Simulation summary

Within SevenNet-l3i5 (machine-learned potential), Ta2MoCN2 in Amm2 is found to have a lowest optical phonon frequency at Γ (imaginary shown as negative) of 28.28 1/cm.
TiMoPt2Ni2 in Cm, #8 was studied in MACE-MPA-0 (machine-learned potential), where its lowest optical phonon frequency at Γ (imaginary shown as negative) equals 81.17 1/cm.